First-principles data

| formula | symmetry | method | shear modulus [GPa] | elastic modulus (E) [GPa] | Poisson ratio | calculated density [g cm⁻³] | bulk modulus −V(∂P/∂V) [GPa] | universal elastic anisotropy (A_U) |
|---|---|---|---|---|---|---|---|---|
| FeIr3Al2 | P4/mmm | r2SCAN | 125 | 322 | 0.29 | 14.1 | 252 | 0.25 |
| SrCaPd2P2 | P-3m1 | r2SCAN | 36.9 | 96.5 | 0.31 | 5.32 | 79.2 | 0.40 |